{"compound": "monoclinic HfO2", "system": "sulfur–tungsten defect pair (S_{O}–W_{Hf}), charge -1, spin 3/2, on the O site with 3 Hf at a mean 2.08 Å, about C1 symmetry, nucleus: Hf with 7 O at 1.99 to 2.28 Å, 3.84 Å from the atom with the most spin", "method": "DD-PBE0 on HSE06 geometries", "remark": "hardly checked against measurements for such a metal; the isotropic part lacks core polarization", "Hf-177 isotropic HFCC [MHz]": 5.31, "dipolar ¹⁷⁷Hf hyperfine coupling constant T (A∥ = a_iso + 2T) [MHz]": -0.37}